intermetallic Mg₈Ga (I4/mmm, #139)
functional: MACE-MPA-0 (machine-learned potential)
lowest optical phonon at the zone centre (negative if imaginary): 89.25 cm⁻¹

intermetallic Ir₂Co₂NiAl₅ (P2/m, #10)
functional: PBEsol
lowest optical phonon at the zone centre (negative if imaginary): 112.1 cm⁻¹

scandium niobium oxide (ScNbO₄) (C2/m, #12)
functional: PBEsol
lowest optical phonon at the zone centre (negative if imaginary): 82.20 cm⁻¹

platinum aluminum silicide (PtAl₄Si) (R-3m, #166)
functional: PBEsol
lowest optical phonon at the zone centre (negative if imaginary): 96.99 cm⁻¹

BaIrO5 (P-1)
functional: PBEsol
lowest optical phonon at the zone centre (negative if imaginary): 59.89 cm⁻¹

lanthanum tin germanide (La₅Sn₂Ge) (Pbam, #55)
functional: PET-OMat-S (machine-learned potential)
lowest optical phonon at the zone centre (negative if imaginary): 42.67 cm⁻¹

intermetallic Co₄Pd (P-3m1, #164)
functional: PET-OMat-S (machine-learned potential)
lowest optical phonon at the zone centre (negative if imaginary): 42.96 cm⁻¹

Mg3Sc4Al (P4/mmm)
functional: PBEsol
lowest optical phonon at the zone centre (negative if imaginary): 96.84 cm⁻¹

titanium tin sulfide (TiSn₂S₆) (P-31m, #162)
functional: LDA
remark: doubtful: it relaxed to a cell whose proportions differ from the given one's by over 8%
lowest optical phonon at the zone centre (negative if imaginary): -65.13 cm⁻¹

lithium thallium zinc selenide (LiTlZnSe₂) (C2/m, #12)
functional: MACE-MPA-0 (machine-learned potential)
lowest optical phonon at the zone centre (negative if imaginary): 24.42 cm⁻¹

Mn₂CrGeN (I4/mcm, #140)
functional: r2SCAN
remark: doubtful
lowest optical phonon at the zone centre (negative if imaginary): 77.41 cm⁻¹

barium silver chromium telluride (BaAgCrTe₃) (P2₁/m, #11)
functional: PBEsol
lowest optical phonon at the zone centre (negative if imaginary): 38.44 cm⁻¹

intermetallic SrMg₅In₂ (Immm, #71)
functional: PET-OMat-S (machine-learned potential)
remark: doubtful: it relaxed to a cell whose proportions differ from the given one's by over 8%
lowest optical phonon at the zone centre (negative if imaginary): 55.57 cm⁻¹

HfZrS₂Te₂ (Cm, #8)
functional: rVV10
lowest optical phonon at the zone centre (negative if imaginary): 59.50 cm⁻¹

W2Mo9 (C2/m)
functional: EAM (force field)
lowest optical phonon at the zone centre (negative if imaginary): 89.07 cm⁻¹

HfZr4C5 (I4/mmm)
functional: PBEsol
lowest optical phonon at the zone centre (negative if imaginary): 109.8 cm⁻¹

intermetallic Ti₆Ta₂Mo (P-3, #147)
functional: EAM (force field)
remark: doubtful
lowest optical phonon at the zone centre (negative if imaginary): 46.63 cm⁻¹

cobalt aluminum germanide (CoAlGe) (P4/nmm, #129)
functional: PET-OMat-S (machine-learned potential)
lowest optical phonon at the zone centre (negative if imaginary): 134.5 cm⁻¹

intermetallic YGa₄ (Imma, #74)
functional: PET-OMat-S (machine-learned potential)
lowest optical phonon at the zone centre (negative if imaginary): 57.37 cm⁻¹

calcium platinum phosphide (CaPtP) (P6₃/mmc, #194)
functional: PBEsol
lowest optical phonon at the zone centre (negative if imaginary): 58.35 cm⁻¹

yttrium ruthenium antimonide (YRuSb₂) (P4/nmm, #129)
functional: PBEsol
lowest optical phonon at the zone centre (negative if imaginary): 62.48 cm⁻¹

intermetallic Pt₂Cu₁₃ (P-1, #2)
functional: EAM (force field)
lowest optical phonon at the zone centre (negative if imaginary): 86.22 cm⁻¹

manganese iron silicide (MnFeSi) (P-62m, #189)
functional: PBEsol
lowest optical phonon at the zone centre (negative if imaginary): 147.3 cm⁻¹

TaMoS2Se2 (P2/m)
functional: rVV10
lowest optical phonon at the zone centre (negative if imaginary): 20.29 cm⁻¹

intermetallic Mg₃Zr₄ (I4/mmm, #139)
functional: EAM (force field)
lowest optical phonon at the zone centre (negative if imaginary): 52.67 cm⁻¹

titanium vanadium selenide (Ti₂VSe₆) (C2/m, #12)
functional: rVV10
lowest optical phonon at the zone centre (negative if imaginary): 70.46 cm⁻¹

intermetallic TaRhNiZn (I-4m2, #119)
functional: PET-OMat-S (machine-learned potential)
lowest optical phonon at the zone centre (negative if imaginary): 122.2 cm⁻¹

intermetallic Ni₂CuAl₃ (P4/mmm, #123)
functional: PBEsol
lowest optical phonon at the zone centre (negative if imaginary): 133.3 cm⁻¹

V₂CS₂ (P-3m1, #164)
functional: rVV10
lowest optical phonon at the zone centre (negative if imaginary): 160.7 cm⁻¹

zirconium tantalum nitride (ZrTaN₃) (Pnma, #62)
functional: PET-MAD-S 1.6 (machine-learned potential)
lowest optical phonon at the zone centre (negative if imaginary): 73.41 cm⁻¹

Bi₂Ge₂O₇ (C2/m, #12)
functional: MACE-MPA-0 (machine-learned potential)
lowest optical phonon at the zone centre (negative if imaginary): 56.75 cm⁻¹

Pb₃S₂Se (P2₁/m, #11)
functional: PBEsol
lowest optical phonon at the zone centre (negative if imaginary): 38.58 cm⁻¹